Simulation summary

[r2SCAN meta-GGA] monoclinic HfO2 (P21/c), S on O's site next to Sc on Hf's site, charge -1, on the O site with 3 Hf at 2.04 to 2.14 Å: Q_O (Bader, single atom at r = 3.2 Å from the defect centre) = -1.34 e, Q_Hf (Bader, single atom at r = 3.3 Å from the defect centre) = 2.54 e, ⟨q_Bader⟩ over 2 O atoms at 3.4 Å from the defect centre = -1.35 e, Q_O (Bader, single atom at r = 3.5 Å from the defect centre) = -1.35 e, Q_O (Bader, single atom at r = 3.8 Å from the defect centre) = -1.30 e, Q_O (Bader, single atom at r = 3.9 Å from the defect centre) = -1.29 e